Calculated properties

an isolated pair of neutral Co and Ta atoms, lowest electronic state found, the interaction energy over the bare nuclei's repulsion by scalar-relativistic r2SCAN (remark: not checked against measurements) -> screening function Φ(R = 0.7 Å) 0.0170, screening function Φ(R = 0.8 Å) 0.0107, screening function Φ(R = 0.9 Å) 0.00680
two-atom system of uncharged Se and W in free space, screened-to-unscreened ratio of the internuclear potential, for the lowest state found by scalar-relativistic r2SCAN (remark: not checked against measurements; lacks spin-orbit coupling, which matters here) -> screening function Φ(R = 1 Å) 0.00538, screening function Φ(R = 1.1 Å) 0.00377, screening function Φ(R = 1.2 Å) 0.00265, screening function Φ(R = 1.3 Å) 0.00183, screening function Φ(R = 1.4 Å) 0.00120, screening function Φ(R = 1.5 Å) 0.000742
two-atom system of uncharged Na and Ge in free space, screened-to-unscreened ratio of the internuclear potential, for the lowest state found by scalar-relativistic r2SCAN (remark: not checked against measurements) -> screening function Φ(R = 0.45 Å) 0.0851, screening function Φ(R = 0.5 Å) 0.0697, screening function Φ(R = 0.6 Å) 0.0490, screening function Φ(R = 0.7 Å) 0.0348, screening function Φ(R = 0.8 Å) 0.0237, screening function Φ(R = 0.9 Å) 0.0161
an isolated pair of neutral Ca and Ge atoms, lowest electronic state found, the interaction energy over the bare nuclei's repulsion by scalar-relativistic r2SCAN (remark: not checked against measurements) -> screening function Φ(R = 1.8 Å) 0.000722, screening function Φ(R = 2 Å) 0.000258, screening function Φ(R = 2.2 Å) -7.6e-05, screening function Φ(R = 2.4 Å) -0.000359
an isolated pair of neutral Na and Sn atoms, lowest electronic state found, the interaction energy over the bare nuclei's repulsion by scalar-relativistic r2SCAN (remark: not checked against measurements) -> screening function Φ(R = 1.2 Å) 0.00609, screening function Φ(R = 1.3 Å) 0.00437, screening function Φ(R = 1.4 Å) 0.00319, screening function Φ(R = 1.5 Å) 0.00235, screening function Φ(R = 1.6 Å) 0.00174, screening function Φ(R = 1.8 Å) 0.000897
an isolated pair of neutral Be and Mo atoms, lowest electronic state found, the interaction energy over the bare nuclei's repulsion by scalar-relativistic r2SCAN (remark: not checked against measurements) -> screening function Φ(R = 0.35 Å) 0.148, screening function Φ(R = 0.4 Å) 0.119, screening function Φ(R = 0.45 Å) 0.0969, screening function Φ(R = 0.5 Å) 0.0795, screening function Φ(R = 0.6 Å) 0.0553, screening function Φ(R = 0.7 Å) 0.0393
two-atom system of uncharged Mo and Cd in free space, screened-to-unscreened ratio of the internuclear potential, for the lowest state found by scalar-relativistic r2SCAN (remark: not checked against measurements) -> screening function Φ(R = 1.4 Å) 0.00212, screening function Φ(R = 1.5 Å) 0.00156, screening function Φ(R = 1.6 Å) 0.00114, screening function Φ(R = 1.8 Å) 0.000611, screening function Φ(R = 2 Å) 0.000299, screening function Φ(R = 2.2 Å) 0.000126
two-atom system of uncharged Br and In in free space, screened-to-unscreened ratio of the internuclear potential, for the lowest state found by scalar-relativistic r2SCAN (remark: not checked against measurements) -> screening function Φ(R = 0.3 Å) 0.125, screening function Φ(R = 0.35 Å) 0.0986, screening function Φ(R = 0.4 Å) 0.0798, screening function Φ(R = 0.45 Å) 0.0632, screening function Φ(R = 0.5 Å) 0.0506, screening function Φ(R = 0.6 Å) 0.0342
two-atom system of uncharged Al and Cd in free space, screened-to-unscreened ratio of the internuclear potential, for the lowest state found by scalar-relativistic r2SCAN (remark: not checked against measurements) -> screening function Φ(R = 0.2 Å) 0.248, screening function Φ(R = 0.25 Å) 0.190, screening function Φ(R = 0.3 Å) 0.151, screening function Φ(R = 0.35 Å) 0.123, screening function Φ(R = 0.4 Å) 0.0998, screening function Φ(R = 0.45 Å) 0.0806
two-atom system of uncharged N and I in free space, screened-to-unscreened ratio of the internuclear potential, for the lowest state found by scalar-relativistic r2SCAN (remark: not checked against measurements) -> screening function Φ(R = 1.1 Å) 0.00871, screening function Φ(R = 1.2 Å) 0.00554, screening function Φ(R = 1.3 Å) 0.00330, screening function Φ(R = 1.4 Å) 0.00176, screening function Φ(R = 1.5 Å) 0.000725, screening function Φ(R = 1.6 Å) 4.48e-05
two-atom system of uncharged Cr and Se in free space, screened-to-unscreened ratio of the internuclear potential, for the lowest state found by scalar-relativistic r2SCAN (remark: not checked against measurements) -> screening function Φ(R = 0.6 Å) 0.0381, screening function Φ(R = 0.7 Å) 0.0270, screening function Φ(R = 0.8 Å) 0.0192, screening function Φ(R = 0.9 Å) 0.0134, screening function Φ(R = 1 Å) 0.00933, screening function Φ(R = 1.1 Å) 0.00647
two-atom system of uncharged Ar and Mn in free space, screened-to-unscreened ratio of the internuclear potential, for the lowest state found by scalar-relativistic r2SCAN (remark: not checked against measurements) -> screening function Φ(R = 3 Å) 8.52e-05, screening function Φ(R = 3.25 Å) 5.14e-05, screening function Φ(R = 3.5 Å) 2.8e-05
two-atom system of uncharged Cl and Mn in free space, screened-to-unscreened ratio of the internuclear potential, for the lowest state found by scalar-relativistic r2SCAN (remark: not checked against measurements) -> screening function Φ(R = 1.8 Å) -0.000634, screening function Φ(R = 2 Å) -0.00122
two-atom system of uncharged In and Bi in free space, screened-to-unscreened ratio of the internuclear potential, for the lowest state found by scalar-relativistic r2SCAN (remark: not checked against measurements; lacks spin-orbit coupling, which matters here) -> screening function Φ(R = 2 Å) 0.000133, screening function Φ(R = 2.2 Å) 3.39e-05, screening function Φ(R = 2.4 Å) -2.81e-05, screening function Φ(R = 2.6 Å) -5.72e-05
an isolated pair of neutral Be and I atoms, lowest electronic state found, the interaction energy over the bare nuclei's repulsion by scalar-relativistic r2SCAN (remark: not checked against measurements) -> screening function Φ(R = 0.45 Å) 0.0960, screening function Φ(R = 0.5 Å) 0.0810, screening function Φ(R = 0.6 Å) 0.0576, screening function Φ(R = 0.7 Å) 0.0410, screening function Φ(R = 0.8 Å) 0.0297, screening function Φ(R = 0.9 Å) 0.0221
two-atom system of uncharged S and Cr in free space, screened-to-unscreened ratio of the internuclear potential, for the lowest state found by scalar-relativistic r2SCAN (remark: not checked against measurements) -> screening function Φ(R = 1.8 Å) -0.000777, screening function Φ(R = 2 Å) -0.00120
two-atom system of uncharged Sb and Bi in free space, screened-to-unscreened ratio of the internuclear potential, for the lowest state found by scalar-relativistic r2SCAN (remark: not checked against measurements; lacks spin-orbit coupling, which matters here) -> screening function Φ(R = 2 Å) 9.97e-05, screening function Φ(R = 2.2 Å) -2.78e-05, screening function Φ(R = 2.4 Å) -8.68e-05
an isolated pair of neutral S and Nb atoms, lowest electronic state found, the interaction energy over the bare nuclei's repulsion by scalar-relativistic r2SCAN (remark: not checked against measurements) -> screening function Φ(R = 1.8 Å) -0.000595, screening function Φ(R = 2 Å) -0.00109
two-atom system of uncharged P and Zn in free space, screened-to-unscreened ratio of the internuclear potential, for the lowest state found by scalar-relativistic r2SCAN (remark: not checked against measurements) -> screening function Φ(R = 1.1 Å) 0.00694, screening function Φ(R = 1.2 Å) 0.00497, screening function Φ(R = 1.3 Å) 0.00351, screening function Φ(R = 1.4 Å) 0.00241, screening function Φ(R = 1.5 Å) 0.00159, screening function Φ(R = 1.6 Å) 0.000989
two-atom system of uncharged Al and Bi in free space, screened-to-unscreened ratio of the internuclear potential, for the lowest state found by scalar-relativistic r2SCAN (remark: not checked against measurements) -> screening function Φ(R = 0.25 Å) 0.163, screening function Φ(R = 0.3 Å) 0.126, screening function Φ(R = 0.35 Å) 0.0993, screening function Φ(R = 0.4 Å) 0.0796, screening function Φ(R = 0.45 Å) 0.0641, screening function Φ(R = 0.5 Å) 0.0520
two-atom system of uncharged Ne and Zr in free space, screened-to-unscreened ratio of the internuclear potential, for the lowest state found by scalar-relativistic r2SCAN (remark: not checked against measurements) -> screening function Φ(R = 0.5 Å) 0.0721, screening function Φ(R = 0.6 Å) 0.0492, screening function Φ(R = 0.7 Å) 0.0329
two-atom system of uncharged Cu and Ga in free space, screened-to-unscreened ratio of the internuclear potential, for the lowest state found by scalar-relativistic r2SCAN (remark: not checked against measurements) -> screening function Φ(R = 2 Å) -0.000296
an isolated pair of neutral Mn and La atoms, lowest electronic state found, the interaction energy over the bare nuclei's repulsion by scalar-relativistic r2SCAN (remark: not checked against measurements; r2SCAN's free La atom has a configuration that isn't the lowest in CCSD(T)) -> screening function Φ(R = 1 Å) 0.00664, screening function Φ(R = 1.1 Å) 0.00438, screening function Φ(R = 1.2 Å) 0.00287, screening function Φ(R = 1.3 Å) 0.00185, screening function Φ(R = 1.4 Å) 0.00114, screening function Φ(R = 1.5 Å) 0.000665
two-atom system of uncharged Li and Se in free space, screened-to-unscreened ratio of the internuclear potential, for the lowest state found by scalar-relativistic r2SCAN (remark: not checked against measurements) -> screening function Φ(R = 0.1 Å) 0.489, screening function Φ(R = 0.125 Å) 0.425, screening function Φ(R = 0.15 Å) 0.369, screening function Φ(R = 0.2 Å) 0.281, screening function Φ(R = 0.25 Å) 0.218, screening function Φ(R = 0.3 Å) 0.174
an isolated pair of neutral Br and I atoms, lowest electronic state found, the interaction energy over the bare nuclei's repulsion by scalar-relativistic r2SCAN (remark: not checked against measurements) -> screening function Φ(R = 1.3 Å) 0.00341, screening function Φ(R = 1.4 Å) 0.00246, screening function Φ(R = 1.5 Å) 0.00173, screening function Φ(R = 1.6 Å) 0.00117, screening function Φ(R = 1.8 Å) 0.000452, screening function Φ(R = 2 Å) 6.8e-05
two-atom system of uncharged V and Re in free space, screened-to-unscreened ratio of the internuclear potential, for the lowest state found by scalar-relativistic r2SCAN (remark: not checked against measurements; r2SCAN's free V atom has a configuration that isn't the lowest in CCSD(T); lacks spin-orbit coupling, which matters here) -> screening function Φ(R = 1.6 Å) -6.28e-05, screening function Φ(R = 1.8 Å) -0.000226
two-atom system of uncharged Cr and Cs in free space, screened-to-unscreened ratio of the internuclear potential, for the lowest state found by scalar-relativistic r2SCAN (remark: not checked against measurements) -> screening function Φ(R = 2.2 Å) 0.000197, screening function Φ(R = 2.4 Å) 9.07e-05, screening function Φ(R = 2.6 Å) 2.08e-05, screening function Φ(R = 2.8 Å) -2.74e-05, screening function Φ(R = 3 Å) -6.04e-05
two-atom system of uncharged Y and In in free space, screened-to-unscreened ratio of the internuclear potential, for the lowest state found by scalar-relativistic r2SCAN (remark: not checked against measurements) -> screening function Φ(R = 0.7 Å) 0.0244, screening function Φ(R = 0.8 Å) 0.0167, screening function Φ(R = 0.9 Å) 0.0115, screening function Φ(R = 1 Å) 0.00814, screening function Φ(R = 1.1 Å) 0.00589, screening function Φ(R = 1.2 Å) 0.00434
two-atom system of uncharged Ca and W in free space, screened-to-unscreened ratio of the internuclear potential, for the lowest state found by scalar-relativistic r2SCAN (remark: not checked against measurements) -> screening function Φ(R = 0.3 Å) 0.119, screening function Φ(R = 0.35 Å) 0.0925, screening function Φ(R = 0.4 Å) 0.0726, screening function Φ(R = 0.45 Å) 0.0571, screening function Φ(R = 0.5 Å) 0.0455, screening function Φ(R = 0.6 Å) 0.0300
two-atom system of uncharged Sr and Lu in free space, screened-to-unscreened ratio of the internuclear potential, for the lowest state found by scalar-relativistic r2SCAN (remark: not checked against measurements) -> screening function Φ(R = 2.4 Å) 7.23e-05, screening function Φ(R = 2.6 Å) 2.28e-05, screening function Φ(R = 2.8 Å) -1.07e-05, screening function Φ(R = 3 Å) -2.99e-05
two-atom system of uncharged Tc and Ta in free space, screened-to-unscreened ratio of the internuclear potential, for the lowest state found by scalar-relativistic r2SCAN (remark: not checked against measurements) -> screening function Φ(R = 0.35 Å) 0.0811, screening function Φ(R = 0.4 Å) 0.0634, screening function Φ(R = 0.45 Å) 0.0498, screening function Φ(R = 0.5 Å) 0.0389, screening function Φ(R = 0.6 Å) 0.0246, screening function Φ(R = 0.7 Å) 0.0163
an isolated pair of neutral Li and O atoms, lowest electronic state found, the interaction energy over the bare nuclei's repulsion by scalar-relativistic r2SCAN (remark: not checked against measurements) -> screening function Φ(R = 0.25 Å) 0.287, screening function Φ(R = 0.3 Å) 0.225, screening function Φ(R = 0.35 Å) 0.178, screening function Φ(R = 0.4 Å) 0.142, screening function Φ(R = 0.45 Å) 0.115, screening function Φ(R = 0.5 Å) 0.0956